Simulation summary

## Mg2Pt9Ru (P4/mmm, tetragonal)
r2SCAN+rVV10 results
formation energy per atom: -0.39 eV atom⁻¹

## Pu2InGa (P4/mmm, tetragonal)
DFT-PBEsol results
remark: doubtful
formation energy per atom: -0.42 eV atom⁻¹

## InGeSb (R3m)
DFT-r2SCAN results
formation energy per atom: 0.10 eV atom⁻¹

## Au2Ag2Sn (C2/c, monoclinic)
DFT-PBEsol results
formation energy per atom: -0.09 eV atom⁻¹

## Cu2SnS2Te (Imm2, orthorhombic)
MACE-MPA-0 (machine-learned potential) results
formation energy per atom: -0.26 eV atom⁻¹

## ZnSnCl6 (P3)
DFT-PBEsol results
formation energy per atom: -0.96 eV atom⁻¹

## NbFe3Te4 (P-43m, cubic)
PET-OMat-S (machine-learned potential) results
formation energy per atom: -0.02 eV atom⁻¹

## BaMoF6 (R-3, rhombohedral)
MS-B86bl results
remark: doubtful: it includes the strain energy of another functional's geometry
formation energy per atom: -2.88 eV atom⁻¹